First-principles data

Calculations on GeO$_2$(110) (rutile, initially clean) following 1:2 O-to-F exchange of 2.8 O/nm² (1.07 nm² cell) with r2SCAN+rVV10 (remark: sensitive to the slab's thickness) yield a mean Bader charge before the modification (surface Ge bonded to 1 F of the added atoms) of 2.54 e, a mean Bader charge after the modification (surface Ge bonded to 1 F of the added atoms) of 2.61 e, a mean length of the intact back bonds to O before the modification (surface Ge bonded to 1 F of the added atoms) of 1.907 Å and a mean length of the intact back bonds to O after the modification (surface Ge bonded to 1 F of the added atoms) of 1.900 Å.

With r2SCAN molecular dynamics, we obtain for one impact of a neutral 25 eV Kr atom on H-passivated 2×1 Si(100) surface with each dimer atom capped by a single H (incident along the normal, on a line that passes 1.92 Å from Si 1.2 Å below the top and 0.14 Å from Si 2.5 Å below the top, slab at 0 K, depths below the host's highest atom, negative above it) (remark: one trajectory, not a mean) a gain in potential energy (at 1.3 fs) of -0.02 eV, a gain in potential energy (at 9.8 fs) of 0.04 eV, a gain in potential energy (at 18.4 fs) of 0.23 eV, a gain in potential energy (at 27.1 fs) of 0.83 eV, a gain in potential energy (at 35.9 fs) of 2.75 eV and a gain in potential energy (at 45.4 fs) of 7.22 eV.

Calculations on an Ir-for-Zr substitution in monoclinic ZrO$_2$ (net spin 1 μB at charge 0 and 0 μB at charge -1) with HISS yield a mass-weighted displacement ΔQ between the charge states (0/-1) of 1.42 amu^½ Å and a largest displacement of an atom between the charge states (0/-1) of 0.10 Å.

Calculations on SiH$_2$Cl$_2$* on Si-terminated TaSi$_2$(10$\bar{1}$2) precovered by CH$_3$* at 7.9 nm⁻² (1.53 nm² cell) with optB88-vdW//rev-vdW-DF2 (remark: the same calculation in rev-vdW-DF2 missed its lab check on clean surfaces; the surface itself rearranges; an adsorbed state may be short-lived; it may split as it lands; the layer has a lower arrangement that the search missed; it binds differently on the clean surface) yield a change in adsorption energy from the clean surface (positive if weaker) of 0.25 eV.

With transition-state theory on RPBE//r2SCAN+rVV10, we obtain for the reaction CH3* + H* → CH2* + H2(g) (elimination from an adsorbed fragment; the group's H leaves with the other site's H, and its C atom bonds to that site) at two bonded surface atoms (In-CH3 and N-H) on otherwise clean InN(10$\bar{1}$0) surface (1.61 nm² cell) (remark: not checked against measurements; other bonds change too) a log10 of the rate constant of crossing the barrier in s⁻¹ (400 °C) of -9.9, a log10 of the rate constant of crossing the barrier in s⁻¹ (550 °C) of -5.6 and a log10 of the rate constant of crossing the barrier in s⁻¹ (700 °C) of -2.6.

Calculations on the gas-phase protolysis Pt(acac)2 + CH3CH(CH3)OH → Pt(CH3CH(CH3)O)(acac) + Hacac (Hacac: acetylacetone (enol), acac: acetylacetonate) with ωB97M-V//ωB97X-D3(BJ) (remark: this method missed its lab check on transition metals' reaction enthalpies; a species has a lower, rearranged form) yield a reaction enthalpy at 298 K of 156.1 kJ/mol, a Gibbs energy of reaction at 100 °C and 1 bar of 148.9 kJ/mol, a Gibbs energy of reaction at 200 °C and 1 bar of 146.9 kJ/mol, a Gibbs energy of reaction at 300 °C and 1 bar of 145.0 kJ/mol and a Gibbs energy of reaction at 400 °C and 1 bar of 143.2 kJ/mol.

With HSE06, we obtain for a F-for-O substitution neighboring a P-for-Si substitution in zircon-type ZrSiO$_4$ (charge -1, spin 1/2, about C1 symmetry, nucleus: Si with 4 O at 1.60 to 1.63 Å, 3.65 Å from the atom with the most spin) (remark: this charge is never the stable one; the isotropic part lacks core polarization) an isotropic ²⁹Si hyperfine coupling a of -10.2 MHz and an axial ²⁹Si hyperfine coupling b (A∥ = a + 2b) of -0.55 MHz.

Calculations on a Hf atom (in C8H25HfN4; bonded to 4 N, and to 2 O of the surface) of reacted Hf(NMe2)4 (split into C6H18HfN3 (on O) and C2H7N (with H from the slab, with no bond to the surface)) on AlN(10$\bar{1}$0) with coadsorbed OH and H, one on each first-layer Al and N atom, respectively (coverage 1.08 per nm²) with r2SCAN ΔSCF on r2SCAN+rVV10 geometries (remark: its lab check passed, but had no case like this; the surface is metastable, as it has a lower form; its calibration, in a metal, may not carry over; other products may be lower; less sure for a transition metal in a compound) yield a core-level Hf 4f7/2 binding energy (from the vacuum level of the adsorbate-free surface, calibrated to one measured line) of 19.62 eV.

Calculations on a surface C atom (bonded to 3 H, and to C of the adsorbate; 1.0 Å above the adsorbate-free surface's top heavy atom) beside reacted EtCOOH (turned into C4H9O2 (with CH3 from the slab, on Si)) on amorphous SiO$_2$ (OSiMe3: 2.1 nm⁻², OH: 2.1 nm⁻²) (coverage 0.69 per nm²) with r2SCAN on r2SCAN+rVV10 geometries (remark: one small patch, and a learned potential made the glass; the surface is metastable, as it has a lower form; other products may be lower) yield a Bader charge of C (ground state) of 0.02 e and a Bader charge of C (with the core hole, counting its charge) of -1.14 e.

Calculations on polar Pca2₁ HfO$_2$ containing Al on 12.5% of cation sites together with compensating O-site vacancies on 3.12% of O sites (clamped to the polar phase's (111) plane at 0% biaxial strain, in its own lowest orientation, one quasi-random Hf28Al4O62 cell) with HSE06 on r2SCAN+rVV10 geometries (remark: not checked against measurements) yield a calculated band gap (counting any defect levels) of 5.51 eV.

Calculations on the reaction Li* + F* + H2O(g) → Li(OH)* + HF(g) at a top Li atom (originally bonded to 5 F) on LiF(100) (1.18 nm² cell) with RPBE//r2SCAN+rVV10 (remark: not checked against measurements) yield a reaction energy of the ligand's uptake of 1.07 eV.

With PBEsol on rescaled r2SCAN geometries, we obtain for a free-standing (101) slab, 0.66 nm thick, of Pt$_2$Si (I4/mmm) (6 atomic layers, both faces Pt-terminated and cut 0.82 Å above the next Si layer, 300 K, current along [1-1-1]) (remark: not checked against measurements) a ballistic conductance per width of 4.21 G₀/nm, a ballistic conductance per cross-sectional area of 0.497 ×10¹⁵ S/m², a ratio to the bulk's ballistic conductance per area of 0.612 and a ratio to the bulk's conductivity (at the same constant relaxation time) of 0.538.

Calculations on an F atom (bonded to C, and to Hf of the surface) of intact adsorbed CH3F on hydroxylated monoclinic HfO$_2$($\bar{1}$11) surface (2.3 terminal OH/nm², 2.3 bridging OH/nm²) (coverage 0.76 per nm²) with PBEsol ΔSCF on r2SCAN+rVV10 geometries (remark: its lab check passed, but had no case like this) yield a core-level F 1s binding energy (from the vacuum level of the adsorbate-free surface, calibrated to one measured line) of 692.51 eV.

Calculations on a Si atom (bonded to 1 H at 1.46 Å and 3 C at 1.87 to 1.92 Å; bonded to the added H; 0.8 Å into the 4H-SiC from the interface at the Si face (0001) of 4H-SiC) at an O vacancy with added 2 H (charge 0; 1.0 Å into the amorphous SiO2 from the interface at the Si face (0001) of 4H-SiC) in a stack of SiO$_2$ on polar 4H-SiC surfaces with HSE06 (remark: one small model of the interface) yield an intrinsic-atomic-orbital (IAO) charge of Si (ground state) of 0.91 e.

With PBEsol ΔSCF on r2SCAN+rVV10 geometries, we obtain for an F atom (in F2S; bonded to S; one of 2 alike) of reacted SF4 (split into F2OS (with O from the slab, with no bond to the surface), HF (with H from the slab, with no bond to the surface) and F (on Al)) on amorphous Al$_2$O$_3$ bearing 7.2 OH groups per square nanometer (coverage 0.90 per nm²) (remark: not checked against measurements; one small patch, and a learned potential made the glass; the surface is metastable, as it has a lower form; other products may be lower) a core-level F 1s binding-energy shift (relative to F bonded to S in gaseous SF4, a mean over 4 such atoms) of -1.92 eV.

With optB86b-vdW on r2SCAN geometries, we obtain for Ta diffusion via vacancies in Mo$_3$Al (Pm$\bar{3}$n) (on Mo's site, paired with a vacancy of Mo) (remark: not checked against measurements; an upper bound; activation energies built on it missed their lab check) a migration barrier (along [100]) of 3.56 eV, a upper bound on the migration barrier (in all three dimensions) of 3.58 eV and a top of the highest hop in which the guest moves (above the lowest guest-vacancy pair) of 3.37 eV.